Simulation summary

Task: estimate the LDA result for trigonal Ge2SbGaTe5 (P3m1, no. 156) (+1% (0001) biaxial strain, out-of-plane dimension fixed).
Answer: electronic density of states near the Fermi level (within about 0.2 eV) 0.277 states/eV per atom, strain energy per atom 1.813 meV/atom and mean in-plane stress (negative in compression) 1.122 GPa

Task: estimate the PBEsol result for hexagonal CoNi4Cu5 (P-6m2, no. 187) (external pressure of 5 GPa).
Answer: electronic density of states near the Fermi level (within about 0.2 eV) 0.888 states/eV per atom, spin polarization P close to the Fermi level -24.10 % and largest atomic spin magnetic moment 1.546 Bohr magnetons

Q: What does PBE give for monoclinic CuAl4 (C2/m, no. 12) (external pressure of 10 GPa)?
A: The electronic density of states near the Fermi level (within about 0.2 eV) is 0.356 states/eV per atom.

Task: estimate the PBE result for SiMoN2 (R-3m).
Answer: electronic density of states near the Fermi level (within about 0.2 eV) 0.319 states/eV per atom and ⟨v_F⟩ 5.665 10⁵ m/s

Task: estimate the PBEsol result for orthorhombic ordered In0.5Al0.5Bi (Pmmm, no. 47).
Answer: electronic density of states near the Fermi level (within about 0.2 eV) 0.446 states/eV per atom and ⟨v_F⟩ 9.682 10⁵ m/s

Q: What does r2SCAN give for Ag4Cu3Al (Pmm2) (+2% biaxial strain in the (100) plane)?
A: The electronic density of states near the Fermi level (within about 0.2 eV) is 0.290 states/eV per atom, the strain energy per atom is 5.275 meV/atom and the mean in-plane stress (negative in compression) is 3.132 GPa.

Q: What does PBEsol+SOC give for cubic W6PtAl (Pm-3, no. 200)?
A: The electronic density of states near the Fermi level (within about 0.2 eV) is 0.435 states/eV per atom.

Task: estimate the optB88-vdW result for ReSSe (P63mc).
Answer: electronic density of states near the Fermi level (within about 0.2 eV) 0.934 states/eV per atom

Task: estimate the PBEsol result for TaNbCN (Pm).
Answer: electronic density of states near the Fermi level (within about 0.2 eV) 0.591 states/eV per atom

Task: estimate the LDA result for tetragonal LiSc (P4mm, no. 99).
Answer: electronic density of states near the Fermi level (within about 0.2 eV) 1.204 states/eV per atom

Task: estimate the PBE+D3 result for cubic AsTe (Fm-3m, no. 225) (ε = +2.4% along [111], all other strain components zero) (remark: doubtful).
Answer: electronic density of states near the Fermi level (within about 0.2 eV) 0.579 states/eV per atom and ⟨v_F⟩ 14.24 10⁵ m/s

Q: What does PBEsol give for MnWAl2 (P4/mmm)?
A: The electronic density of states near the Fermi level (within about 0.2 eV) is 0.640 states/eV per atom, the ⟨v_F⟩ is 3.655 10⁵ m/s, the spin polarization P close to the Fermi level is -3.07 % and the largest atomic spin magnetic moment is 2.498 Bohr magnetons.

Task: estimate the rev-vdW-DF2 result for an ultrathin sheet of Re2VS4Se2 (under an in-plane biaxial strain of +2%).
Answer: electronic density of states near the Fermi level (within about 0.2 eV) 0.334 states/eV per atom, strain energy per atom 9.337 meV/atom and average in-plane stress σ_2D (+ tensile, − compressive) 2.577 N/m

Task: estimate the r2SCAN+rVV10 result for hexagonal nickel sulphide (fixed NiAs cell).
Answer: electronic density of states near the Fermi level (within about 0.2 eV) 0.803 states/eV per atom, ⟨v_F⟩ 3.515 10⁵ m/s, spin polarization P close to the Fermi level -14.72 % and largest atomic spin magnetic moment 0.630 Bohr magnetons
As measured, unstrained NiS (hexagonal, P63/mmc) has an ordered moment of 1.7 μB (for Ni, neutron diffraction).

Task: estimate the optB86b-vdW result for rhombohedral MgFeO2 (R-3m, no. 166) (uniaxial [1-100] strain of +3%).
Answer: electronic density of states near the Fermi level (within about 0.2 eV) 0.469 states/eV per atom, ⟨v_F⟩ 1.915 10⁵ m/s, spin polarization P close to the Fermi level -100 % and largest atomic spin magnetic moment 3.551 Bohr magnetons

Task: estimate the r2SCAN result for AgIn3 (P4/mmm) (remark: doubtful).
Answer: electronic density of states near the Fermi level (within about 0.2 eV) 0.333 states/eV per atom